Calculated properties

## tantalum hemicarbide (space group No. 164), Be diffusion by exchange with a vacancy, on Ta's site, paired with a vacancy of Ta, rich limits set by the pure elements or spontaneous vacancies, ignoring other compounds
DFT-r2SCAN results
remark: this method missed its lab check; diffusion in real samples may be far faster
activation energy of diffusion with equilibrium vacancies (Ta-rich): 7.88 eV
activation energy of diffusion with equilibrium vacancies (C-rich): 6.78 eV

## GaSb (F-43m) with Mg replacing 3.12% of the Ga atoms (5.5×10²⁰ cm⁻³), periodic array of neutral dopants, at the undoped r2SCAN+rVV10 lattice, no spin-orbit coupling
DFT-r2SCAN results
remark: not checked against measurements
band velocity relative to the undoped band's (corrected for the array's band folding, at the Fermi surface): 0.97
spectral weight kept by the unfolded band (at the Fermi surface): 96 %
share of the band on Mg (at the Fermi surface): 0.4 %
share of the band on the replaced atom before doping (at the Fermi surface): 0.7 %

## exchange reaction WH₂(O)Cl₂(g) + SiH₄(g) → WH₃(O)Cl(g) + SiH₃Cl(g)
ωB97M-V//ωB97X-D3(BJ) results
remark: not checked against measurements
reaction enthalpy at 298 K: 10.7 kJ/mol
Gibbs energy of reaction at 100 °C and 1 bar: 4.6 kJ/mol
Gibbs energy of reaction at 200 °C and 1 bar: 2.9 kJ/mol
Gibbs energy of reaction at 300 °C and 1 bar: 1.2 kJ/mol
Gibbs energy of reaction at 400 °C and 1 bar: -0.5 kJ/mol

## tantalum nitride (space group No. 187), cleavage through a sheet of Mn on Ta sites in the (10-10) plane, WC-type structure, 2.95 Mn per nm² or 1 per 4 primitive cells of the plane, neutral cell, cut between atomic planes 1.70 Å apart, with N outermost on one side and Ta on the other
DFT-r2SCAN results
remark: not checked against measurements; r2SCAN probably overstates the clean faces' magnetism
change in the rigid work of separation per Mn atom (from the pure crystal's): -2.42 eV
peak traction (in rigid separation): 50.7 GPa
relative change in the peak traction (from the pure crystal's): -19.5 %

## alpha-gallium nitride, Zn–F defect pair (Zn_Ga–Fᵢ), charge -1, Cs symmetry, local vibrational mode: the highest of 6, mostly of atoms other than the defect's F
PBEsol at r2SCAN's lattice results
remark: may lie within the host's longitudinal optical band
harmonic wavenumber: 746 cm-1

## intermediate 2 of the aqueous Si(NH₂)F₂-NHSiH₃ + H₂PO₄⁻ reaction (silicon nitride cluster model, Si–N cleavage), 3 further explicit waters, etchant at 1 mol/L, associative path; at this point: adduct
B3LYP-D4/C-PCM results
Si-N distance (bond to the leaving group): 1.763 Å

## 4H-SiC (space group P63mc), C on Si's site next to S on C's site, 4H polytype, charge 0, on the C site with 4 Si at 1.88 to 1.90 Å and the Si site with 4 C at 1.88 to 1.89 Å, atom: C with 3 C at 1.62 Å, part of the defect
DFT-r2SCAN results
Bader charge of C (ground state): -0.33 e

## GaAs(110) (clean surface), Ti atom (bonded to 4 Cl, and to As of the surface) of intact adsorbed TiCl4, coverage 0.74 per nm²
PBEsol ΔSCF on r2SCAN+rVV10 geometries results
remark: not checked against measurements; less sure, as electrons probably drifted into a level that the hole pulls down; less sure for a transition metal in a compound
core-level Ti 2p3/2 binding-energy shift (relative to Ti bonded to 4 Cl in gaseous TiCl4): -3.74 eV

## solid In(C4H10NO)(tBu)2 (C4H10NO has SMILES CNCCC[O-]), molecular crystal, space group Pbcn, 8 formula units per primitive cell, hypothetical packing copied from the Ga analogue
PBE0-D4//rev-vdW-DF2 results
remark: the same calculation in rev-vdW-DF2 missed its lab check on differences between like compounds
static sublimation energy (no vibrations): 114.4 kJ/mol
sublimation enthalpy at 298 K (estimated as the static energy minus 2RT): 109.5 kJ/mol
D4 dispersion part of the static sublimation energy: 92.4 kJ/mol

## In–O bond cleavage in In(OH)₂(H₂O)-OIn(OH)₂(H₂O) (a cluster model of In₂O₃) by F⁻ in aqueous solution, 3 further explicit waters, etchant at 1 mol/L, a path on which the metal first binds the new group
PBE0-D3(BJ)/SMD//B3LYP-D4 results
remark: this method missed its lab check; the metal has fewer neighbors than in many solids, so may react far more easily than its film; the metal may hold too few waters; ωB97M-V's barriers on metals are below measured ones; forms with a further bridge, which can be much lower, were left out
Gibbs energy barrier at 25 °C (largest rise from the reactants or any minimum reached first): 31.9 kJ/mol
log10 of the Eyring rate per bond in s⁻¹ (25 °C, 1 mol/L of etchant): 7.2

## rutile tin dioxide, Zn–Zn defect pair (Zn_Sn–Zn_Sn), charge -3, spin 1/2, about Cs symmetry, nucleus: Sn with 6 O at 2.00 to 2.08 Å, 4.66 Å from the atom with the most spin
DFT-HSE06 results
remark: the isotropic part lacks core polarization
isotropic ¹¹⁹Sn hyperfine coupling a: 27.0 MHz
axial ¹¹⁹Sn hyperfine coupling b (A∥ = a + 2b): 0.55 MHz

## β-Si3N4(0001) with 6.0 OH and 6.0 NH per nm², band of the antisymmetric Hf-N stretch of N bonded to two C and Hf (mixed with the rock of CH3 bonded to N; symmetric N-C stretch of CH3 bonded to N; 2 modes per cell) at the reacting site after the step O-H* + Hf(NMe2)4 → O-Hf(NMe2)3* + HNMe2, 1.5 nm² cell
r2SCAN+rVV10 results
remark: not checked against measurements; the product may have lower forms
infrared intensity (per cell, field normal to the surface): 0.7 km/mol

## titanium disilicide (space group No. 70), free-standing 1.24 nm thick (010) film, with a the shortest axis and c the longest, 18 atomic layers, both faces Si-terminated and cut 0.72 Å above the next Ti layer, with 4.9 O atoms/nm² adsorbed in an ordered layer on the top face
DFT-r2SCAN results
remark: this method missed its lab check on elements' work functions
work function (mean of the top and bottom faces): 4.99 eV

## polar orthorhombic (Pca21) HfO2 with Ba on 6.25% of the cation sites and compensating vacancies on 3.12% of the O sites, (001) film at 0% biaxial strain, one quasi-random Hf30Ba2O62 cell, lowest unconstrained path found for polarization reversal in 32 formula units
HSE06 on r2SCAN+rVV10 geometries results
remark: not checked against measurements
switching barrier: 31.7 meV per formula unit

## aqueous species Ce(C₂O₄)(H₂O)₇⁺, capped square antiprismatic, doublet, ligand bound by 2 carboxyl O; ligand, in any protonation state: oxalate
ωB97M-V/SMD//B3LYP-D4 with no outer waters results
intrinsic atomic orbital charge on Ce: 1.43 e
intrinsic atomic orbital charge on the oxalate ligand: -1.49 e
mean intrinsic atomic orbital charge per water ligand: 0.15 e
intrinsic atomic orbital charge on the most positive H: 0.426 e
spin population on Ce: 1.01

## β-ZrF₄(100) with one ZrF₄ adunit, ligand transfer F* + SiCl4 → Cl* + SiFCl3, which hands Cl to the added Zr atom (originally bonded to 6 F; already with 1 Cl in place of as many F), 1.54 nm² cell
ωB97M-V//r2SCAN+rVV10 results
remark: not checked against measurements
adsorption energy before reaction (negative if bound): -0.63 eV
reaction energy (from the separated reactants to the separated products): -0.01 eV
reaction energy (from the separated reactants to the adsorbed products, before desorption): -0.63 eV
desorption energy of the gaseous product: 0.63 eV
reaction energy (from the separated reactants to the separated products, in the surface's lowest form found): -0.22 eV

## T-phase (P4mm) KNbO₃ (001) layer between two grounded V (001) contacts, 17 cation planes thick, ending in KO, bcc V strained to fit the film, started as one domain, polarity named as it started, planes counted from the interface that the polarization points away from
r2SCAN+rVV10 results
remark: not checked against measurements; the electrode is strained by up to 5.8%; the film split into two opposed domains, so its polarization and field are only means
out-of-plane polar cation-anion offset in cation plane 7: 0.07 Å
out-of-plane polar cation-anion offset in cation plane 8: 0.08 Å
out-of-plane polar cation-anion offset in cation plane 9: 0.04 Å
out-of-plane polar cation-anion offset in cation plane 10: 0.01 Å
out-of-plane polar cation-anion offset in cation plane 11: -0.02 Å
out-of-plane polar cation-anion offset in cation plane 12: -0.08 Å

## melt-quenched amorphous InGaZnO₄ (quench rate 3 K/ps), O atom (of a hydroxyl; neighbours Ga at 1.88 Å (which has 4 O), In at 2.18 Å (6 O); H at 0.997 Å; 1.0 Å from the defect) at interstitial H (charge +1; as a hydroxyl; nearest metals Ga at 2.3 Å, In at 2.5 Å, In at 2.8 Å, In at 3.1 Å and Zn at 3.2 Å), 1 eV broadening, energy scale calibrated to ZnO's measured peak
LAK with a full core hole on r2SCAN geometries results
remark: such values missed their lab check; a learned potential made the glass
onset of the O K-edge absorption (where the cross-section reaches 0.25 Mb): 533.41 eV
centroid of the O K-edge absorption (over 528 to 548 eV): 539.58 eV
peak energy of the O K-edge absorption (1st of 3 peaks): 535.0 eV
peak energy of the O K-edge absorption (2nd of 3 peaks): 539.0 eV
peak energy of the O K-edge absorption (3rd of 3 peaks): 545.9 eV

## thermal ALD of Ni2Al3 on Al-terminated Ni2Al3(10-11) from NiCp2, then AlI3, then H2, doses: 10 Pa for 2 s then 100 Pa for 10 s then 100 Pa for 10 s, with 5 s purges
a mean-field microkinetic model on r2SCAN+rVV10//rev-vdW-DF2 (worse than guessing on published processes) results
remark: this model missed its lab check; the model has no sink for the precursor's carbon, so any that stays limits growth; no growth of Ni2Al3, with solid Al4C3 favoured; that may be false, as this functional puts deposition too far uphill
net Al growth per cycle (200 °C): 0.00 atoms/nm²
net Ni growth per cycle (200 °C): 0.00 atoms/nm²

## outward hopping of F atoms at the Al-terminated (001) facet of θ-CuAl₂, the most weakly bound atom of an adsorbed layer of 9.6 F atoms/nm² (7 per cell), with the others left on the surface, from its most stable site up to 2.15 Å deep to that on the surface
rev-vdW-DF2 + harmonic transition-state theory results
remark: not checked against measurements; the layer reconstructs the surface, and other reconstructions may be lower; a whole plane shifted sideways, so it may depend on the slab's size; metastable, as a structure with a displaced host atom lies lower; the saddle leads to a state with a displaced host atom
log10 of the rate constant in s⁻¹ (200 °C): 9.0
log10 of the rate constant in s⁻¹ (300 °C): 9.7
log10 of the rate constant in s⁻¹ (400 °C): 10.1

## amorphous ternary oxide containing indium and gallium in a mole ratio of 1 to 5, Ga atom (bonded to 4 O; 2.33 Å from the defect) at an O vacancy with two H 4.0 and 5.8 Å away (charge +2; as one H on metal and a hydroxyl; the missing O was bonded to 3 Ga; the metals nearest to the vacant site are Ga at 2.1 Å, Ga at 2.2 Å, Ga at 2.6 Å, Ga at 2.8 Å and Ga at 3.0 Å)
DFT-r2SCAN results
remark: such values missed their lab check; a learned potential made the glass; includes a lasting rearrangement of the glass
quadrupole coupling C_Q of ⁷¹Ga: 27.0 MHz
field-gradient asymmetry η: 0.87

## the aqueous cleavage of the Si-O bond of Si(NH2)(OH)2-OSiH3 (a cluster model of silicon oxynitride) by HF with H3PO4, 3 further explicit waters, etchant at 1 mol/L, its parts already together, associative path
B3LYP-D4/C-PCM results
remark: this method missed its lab check; probably overstates the barrier, as another protonated group would leave first
Gibbs energy rise at 25 °C (between the two points that set ωB97M-V's barrier): 51.2 kJ/mol

## copper (space group No. 225), ordered alloy with Au on 1 of 16 Cu sites, neutral Cu15Au cell of symmetry Im-3m
DFT-r2SCAN results
mean lattice constant a (of the host's cell): 3.617 Å

## Al-Ti compound Al₂Ti (space group No. 65), N–vacancy defect pair (Nᵢ–Va_Al), vacancy on the 2d Al site, in a hole beside the vacant site, with the a axis shorter than b
RPBE + defect scattering theory results
remark: not checked against measurements
residual resistivity in the dilute limit (averaged over directions): 18.8 μΩ cm per at.%